Computed values

Compound, Space group, System, Theory, Remark, Result
Ba2BiNbO6, P4/mmm, P = 6 GPa, rSCAN, doubtful, density of states within about 0.2 eV of the Fermi level 0.129 states/eV per atom
Sn5Ge7, C2, -, r2SCAN+rVV10, doubtful: it includes the strain energy of another functional's geometry, formation energy 0.16 eV/atom